First-principles data

HSE06@PBE predicts that tin dioxide (SnO₂) (Fddd) has a theoretical energy gap of 3.72 eV. As measured, SnO2 (rutile, P42/mnm) has a band gap of 3.5 eV. PBE+U predicts that Rb5FeO4 (Pmn21) has a net magnetic moment μ of 0.00 μB per atom. PET-MAD-S 1.6 (machine-learned potential) predicts that Al₆InPAs₆ (Imm2) has an elastic Debye temperature θD of 366.5 K. DFT-PBEsol gives strontium calcium tin oxide (SrCaSn₂O₆) (Fm3̄m) a me* of 0.21 m₀. DFT-PBEsol gives Mg₆As₃Bi (R3̄m) (remark: without LO-TO splitting) a highest optical phonon frequency at Γ of 330 cm^-1. mBJ gives Zn₃Te₂S (Cmc2₁) a harmonic average of the effective mass of holes over crystal directions of 0.451 m₀. DFT-PBEsol predicts that the Fe-Pt-Ni compound FePtNi₂ (Pmma) has a mean atomic volume of 12.0 Å³ per atom. HSEsol predicts that molybdenum tantalum vanadium oxide (MoTa₂VO₈) (Cm) (biaxially strained by +0.5% in the (001) plane) has a maximum local spin moment of 1.700 μB.